Calculated properties

At the r2SCAN level, SnRhNiMg in F-43m shows a R at λ = 450 nm of 38 %, a R at λ = 550 nm of 43 %, a R at λ = 633 nm of 46 % and a R at λ = 650 nm of 46 %.
At the r2SCAN level, La4Ni3Au in Pmm2 shows a R at λ = 450 nm of 53 %, a R at λ = 550 nm of 54 %, a R at λ = 633 nm of 56 % and a R at λ = 650 nm of 57 %.
According to r2SCAN, Sr2Pd6GeBi in C2/m has a R at λ = 450 nm of 52 %, a R at λ = 550 nm of 51 %, a R at λ = 633 nm of 49 % and a R at λ = 650 nm of 49 %.
At the r2SCAN level, ordered Ta0.5Nb1.5GaC in P3m1 shows a R at λ = 450 nm of 48 %, a R at λ = 550 nm of 47 %, a R at λ = 633 nm of 47 % and a R at λ = 650 nm of 47 %.
At the r2SCAN level, Zn6Au6Ag in P6/mmm shows a R at λ = 450 nm of 67 %, a R at λ = 550 nm of 74 %, a R at λ = 633 nm of 77 % and a R at λ = 650 nm of 77 %.
According to r2SCAN, In5Ga2Sn5 in C2/m has a R at λ = 450 nm of 87 %, a R at λ = 550 nm of 87 %, a R at λ = 633 nm of 87 % and a R at λ = 650 nm of 87 %.
According to r2SCAN, TaNiRuZn in F-43m has a R at λ = 450 nm of 51 %, a R at λ = 550 nm of 51 %, a R at λ = 633 nm of 54 % and a R at λ = 650 nm of 53 %.
At the r2SCAN level, Ca2Ag2Zn in P4/mbm shows a R at λ = 450 nm of 71 %, a R at λ = 550 nm of 73 %, a R at λ = 633 nm of 77 % and a R at λ = 650 nm of 78 %.
According to r2SCAN, Al3PtY in P2_1/m has a R at λ = 450 nm of 51 %, a R at λ = 550 nm of 56 %, a R at λ = 633 nm of 56 % and a R at λ = 650 nm of 56 %.
At the r2SCAN level, hexagonal MoP shows a R at λ = 450 nm of 49 %, a R at λ = 550 nm of 47 %, a R at λ = 633 nm of 46 % and a R at λ = 650 nm of 45 %.
According to r²SCAN+rVV10, RuBr3 in P6_3/mcm has a R at λ = 450 nm of 31 %, a R at λ = 550 nm of 27 %, a R at λ = 633 nm of 25 % and a R at λ = 650 nm of 24 %.
At the r²SCAN+rVV10 level, BiMgBaSb in I4/mmm shows a R at λ = 450 nm of 33 %, a R at λ = 550 nm of 26 %, a R at λ = 633 nm of 19 % and a R at λ = 650 nm of 18 %.